compound  space group  method  result
ZrPtCuSi2  I-4m2  r²SCAN  density of states at the Fermi energy including spin-orbit interaction 0.24 per eV per atom; cohesion energy calculated with SO coupling 5.56 eV atom⁻¹
Ir2NiSi  I4/mcm  r²SCAN  density of states at the Fermi energy including spin-orbit interaction 0.46 per eV per atom; cohesion energy calculated with SO coupling 5.92 eV atom⁻¹
Sr8In2Sn  Immm  r²SCAN  density of states at the Fermi energy including spin-orbit interaction 0.36 per eV per atom
HfCoIn  Cmcm  r²SCAN  density of states at the Fermi energy including spin-orbit interaction 0.39 per eV per atom
Li2ScSbO  P4/mmm  r²SCAN  density of states at the Fermi energy including spin-orbit interaction 0.02 per eV per atom
La2Ir3InGa4  P-4m2  r²SCAN  density of states at the Fermi energy including spin-orbit interaction 0.68 per eV per atom
Zr2WSi2  P4/mbm  r²SCAN  density of states at the Fermi energy including spin-orbit interaction 0.24 per eV per atom; cohesion energy calculated with SO coupling 6.39 eV atom⁻¹
LaMgAu2Zn  I-4m2  r²SCAN  density of states at the Fermi energy including spin-orbit interaction 0.58 per eV per atom